r2SCAN meta-GGA gives FeLiCl6 (P-1) a hole eff. mass (directional harmonic avg.) of 1.512 m₀, a shear modulus (VRH average) of 10.45 GPa, a VRH Young's modulus of 26.82 GPa, a frequency of the highest optical mode at Γ in the computed cell of 342.1 cm-1, a largest atomic spin magnetic moment of 2.693 Bohr magnetons and a Poisson's ratio (Voigt–Reuss–Hill average) of 0.283.
HISS gives Au3NbSeS2Te (Cm) a hole eff. mass (directional harmonic avg.) of 0.419 m₀, a shear modulus (VRH average) of 19.23 GPa, a VRH Young's modulus of 48.44 GPa, a frequency of the highest optical mode at Γ in the computed cell of 404.9 cm-1, a mixing energy relative to Au3NbSe3Te and Au3NbS3Te in the R3m structure of -1.419 meV/atom and a Poisson's ratio (Voigt–Reuss–Hill average) of 0.260.
MGGAC gives HfMgF6 (Fm-3m) (remark: doubtful) a hole eff. mass (directional harmonic avg.) of 3.365 m₀.
DFT-LDA predicts that NaCs2P (P6_3/mmc) (remark: doubtful: it relaxed to a cell whose proportions differ from the given one's by over 8%) has a hole eff. mass (directional harmonic avg.) of 2.108 m₀ and a frequency of the highest optical mode at Γ in the computed cell of 182.0 cm-1.
r2SCAN meta-GGA predicts that GaY4N5 (C2/m) has a hole eff. mass (directional harmonic avg.) of 0.494 m₀.
r2SCAN meta-GGA gives Zn2CdRbCsO4 (Cm) (remark: doubtful) a hole eff. mass (directional harmonic avg.) of 1.822 m₀.
r2SCAN meta-GGA gives PbRaTeO6 (P312) (remark: doubtful) a hole eff. mass (directional harmonic avg.) of 2.847 m₀.
r2SCAN meta-GGA gives YNbO4 (I41/amd) a hole eff. mass (directional harmonic avg.) of 1.542 m₀.
DFT-LDA predicts that Hg2CdMgTe4 (I-42m) (remark: doubtful: the gap is so narrow that the bands may be inverted) has a hole eff. mass (directional harmonic avg.) of 0.074 m₀.
MVS predicts that KCsS (P4/nmm) has a hole eff. mass (directional harmonic avg.) of 1.999 m₀.
r2SCAN meta-GGA predicts that Zn2PbCs2Se3S (Cm) has a hole eff. mass (directional harmonic avg.) of 1.037 m₀.
DFT (PBEsol) predicts that Ga7PAs6 (I-4m2) has a hole eff. mass (directional harmonic avg.) of 0.089 m₀.
DFT-LDA predicts that Al8P7As (P3m1) has a hole eff. mass (directional harmonic avg.) of 0.402 m₀.
optB86b-vdW gives ZnY2GeO6 (R3) (remark: doubtful) a hole eff. mass (directional harmonic avg.) of 1.921 m₀.
r2SCAN+D3(BJ) predicts that In2Ag2Te3Se (C2) has a hole eff. mass (directional harmonic avg.) of 0.160 m₀ and a mixing energy relative to AgInTe2 and AgInSe2 in the I-42d structure of 6.071 meV/atom.
BEEF-vdW gives GeBi4STe6 (P-3m1) a hole eff. mass (directional harmonic avg.) of 0.316 m₀.
WC gives Cs2SCl4Br2 (I4/mmm) (remark: doubtful) a hole eff. mass (directional harmonic avg.) of 2.257 m₀.
r2SCAN meta-GGA predicts that PbK2I4 (C2/m) (remark: doubtful) has a hole eff. mass (directional harmonic avg.) of 1.000 m₀.
DFT-LDA predicts that SrGeSSe (P4/mmm) has a hole eff. mass (directional harmonic avg.) of 0.104 m₀.
PBEsol+D3(BJ) predicts that InLiTe2 (P3m1) has a hole eff. mass (directional harmonic avg.) of 0.384 m₀.
HSE06 hybrid DFT predicts that Cs2KRbTe2 (P-4m2) (remark: doubtful) has a hole eff. mass (directional harmonic avg.) of 2.098 m₀.
DFT-LDA predicts that HgPb3Te4 (Pm) has a hole eff. mass (directional harmonic avg.) of 0.332 m₀.
DFT (PBEsol) predicts that Sn3Rh3Zr3LiNa2 (Imm2) (remark: doubtful) has a hole eff. mass (directional harmonic avg.) of 0.697 m₀.
DFT (PBEsol) gives InTlFr2Cl6 (Fm-3m) a hole eff. mass (directional harmonic avg.) of 0.644 m₀, a shear modulus (VRH average) of 7.70 GPa, a VRH Young's modulus of 20.66 GPa, an elastic stiffness constant C11 of 46.01 GPa and an elastic stiffness constant C12 of 9.55 GPa.